DFT results

Formula & Case & Functional & Remark & Surface reaction barrier starting from the adsorbed state [eV] & ΔE‡ relative to the separated reactants [eV] \\
\hline
bare TiN(100) slab & reaction ZrCp(NMe2)3 → C11H22N3Zr* + H* (by C-H scission, with the H going to the surface's N; ZrCp(NMe2)3 = (cyclopentadienyl)tris(dimethylamido)zirconium), 1.16 nm² cell & optB88-vdW//r²SCAN+rVV10 & r2SCAN+rVV10 missed its lab check on barriers; crowded by its periodic images & 1.36 & -0.89 \\
non-crystalline HfO₂ with 6.7 surface OH groups per square nanometer & reaction C2H3O2* + H2O → AcOH + OH* at a full inhibitor layer of acetic acid (bound by AcOH + OH* → C2H3O2* + H2O; 6.7 per nm²), 1.19 nm² cell & rev-vdW-DF2//r²SCAN+rVV10 & r2SCAN+rVV10 missed its lab check on layers' densities and losses; a lower path may exist; an unconfirmed saddle; one patch of a glass that a learned potential made; the top comes before the co-reactant splits & 1.16 & 0.60 \\